First-principles data

Crystal & Symmetry & Theory & Nearest neighbours (Hf–O) [Å] & Nearest neighbours (Mn–O) [Å] \\
\hline
HfMnO3 & R-3 & r²SCAN+U & 2.03 & 2.15 \\